Within HSE06, a boron–hydrogen defect pair (B_Ga–H_i) in zincblende gallium arsenide (space group F-43m) (charge 0, spin 1/2, about C3v symmetry, nucleus: Ga with 4 As at 2.45 Å, 6.59 Å from the atom with the most spin, mean of 3 alike) (remark: the isotropic part lacks core polarization) is found to have a ⁶⁹Ga isotropic hyperfine coupling of 24.8 MHz and a Ga-69 dipolar hyperfine constant A_dip (A∥ = A_iso + 2A_dip) of 1.14 MHz.

Within PBEsol on HSE06 geometries, an iron–phosphorus defect pair (Fe_Ga–P_N) in wurtzite gallium nitride (space group P63mc) (charge 0, spin 5/2, about C3v symmetry, nucleus: Ga with 4 N at 1.94 to 1.96 Å, 4.8 Å from the atom with the most spin) (remark: the isotropic part lacks core polarization) is found to have a ⁶⁹Ga isotropic hyperfine coupling of 6.54 MHz and a Ga-69 dipolar hyperfine constant A_dip (A∥ = A_iso + 2A_dip) of 0.54 MHz.

Within r²SCAN on HSE06 geometries, Mn on Ga's site in beta-Ga2O3 (space group C2/m) (charge -1, spin 5/2, on the Ga site with 6 O at a mean 2.00 Å, about Cs symmetry, nucleus: Ga with 6 O at 1.89 to 2.10 Å, 3.05 Å from the atom with the most spin, mean of 2 alike) (remark: the isotropic part lacks core polarization; in a test radical the isotropic part was over 25% off the all-electron value) is found to have a ⁶⁹Ga isotropic hyperfine coupling of 8.65 MHz and a Ga-69 dipolar hyperfine constant A_dip (A∥ = A_iso + 2A_dip) of 0.57 MHz.

Within r²SCAN on HSE06 geometries, a tungsten–zinc defect pair (W_In–Zn_Ga) in IGZO (InGaZnO4) (space group P2/m) (Ga and Zn ordered in rows, charge +1, spin 1/2, on the In site with 6 O at a mean 2.19 Å, about C1 symmetry, nucleus: Ga with 5 O at 1.86 to 2.12 Å, 3.64 Å from the atom with the most spin) (remark: the isotropic part lacks core polarization; in a test radical the isotropic part was over 25% off the all-electron value) is found to have a ⁶⁹Ga isotropic hyperfine coupling of 38.9 MHz and a Ga-69 dipolar hyperfine constant A_dip (A∥ = A_iso + 2A_dip) of 1.44 MHz.

N on P's site next to S on P's site in zinc-blende GaP (space group F-43m) (charge 0, spin 1/2, about Cs symmetry, nucleus: Ga with 4 P at 2.36 to 2.37 Å, 7.33 Å from the atom with the most spin) was studied in PBEsol on HSE06 geometries (remark: this charge is never the stable one; rough, as it's sensitive to the k-mesh; the isotropic part lacks core polarization), where its ⁶⁹Ga isotropic hyperfine coupling equals 103 MHz and its Ga-69 dipolar hyperfine constant A_dip (A∥ = A_iso + 2A_dip) equals 2.11 MHz.

A carbon–gallium defect pair (C_O–Ga_Al) in α-alumina (charge -1, spin 1/2, about C1 symmetry, nucleus: Ga with 1 C at 1.86 Å and 5 O at 1.92 to 2.20 Å, part of the defect, 1.86 Å from the atom with the most spin) was studied in r²SCAN on HSE06 geometries (remark: the isotropic part lacks core polarization; in a test radical the isotropic part was over 25% off the all-electron value), where its ⁶⁹Ga isotropic hyperfine coupling equals -116 MHz and its Ga-69 dipolar hyperfine constant A_dip (A∥ = A_iso + 2A_dip) equals 9.54 MHz.

Within PBEsol on HSE06 geometries, a gallium–vacancy defect pair (Ga_Mg–Vac_O) in magnesium oxide (MgO) (space group Fm-3m) (charge 0, spin 1/2, about C4v symmetry, nucleus: Ga with 5 O at 2.23 to 2.34 Å, part of the defect and with the most spin) (remark: the isotropic part lacks core polarization) is found to have a ⁶⁹Ga isotropic hyperfine coupling of 4920 MHz and a Ga-69 dipolar hyperfine constant A_dip (A∥ = A_iso + 2A_dip) of 0.04 MHz.

C on O's site next to Ga on Zr's site in monoclinic ZrO2 (space group P21/c) (charge 0, spin 1/2, on the O site with 3 Zr at a mean 2.09 Å, about C1 symmetry, nucleus: Ga with 3 O at 1.86 to 1.99 Å and 1 C at 1.92 Å, part of the defect, 1.92 Å from the atom with the most spin) was studied in DD-PBE0 on HSE06 geometries (remark: this charge is never the stable one; the isotropic part lacks core polarization), where its ⁶⁹Ga isotropic hyperfine coupling equals -141 MHz and its Ga-69 dipolar hyperfine constant A_dip (A∥ = A_iso + 2A_dip) equals 6.04 MHz.

A gallium–vacancy defect pair (Ga_Al–Vac_N) in wurtzite aluminum nitride (charge -2, spin 1/2, about Cs symmetry, nucleus: Ga with 3 N at 2.03 to 2.06 Å, part of the defect, 2.75 Å from the atom with the most spin) was studied in r²SCAN on HSE06 geometries (remark: the isotropic part lacks core polarization; in a test radical the isotropic part was over 25% off the all-electron value), where its ⁶⁹Ga isotropic hyperfine coupling equals -38.7 MHz and its Ga-69 dipolar hyperfine constant A_dip (A∥ = A_iso + 2A_dip) equals -14.5 MHz.

A gallium–vacancy defect pair (Ga_Hf–Vac_O) in ordered Hf0.5Zr0.5O2 (space group Pc) (polar orthorhombic phase, Hf and Zr in alternate (001) planes, charge -2, spin 1/2, on the O site with 2 Hf and 1 Zr at a mean 2.11 Å, about C1 symmetry, nucleus: Ga with 2 O at 1.97 to 2.04 Å, part of the defect, 3.05 Å from the atom with the most spin) was studied in PBEsol on HSE06 geometries (remark: the isotropic part lacks core polarization), where its ⁶⁹Ga isotropic hyperfine coupling equals 542 MHz and its Ga-69 dipolar hyperfine constant A_dip (A∥ = A_iso + 2A_dip) equals 52.6 MHz.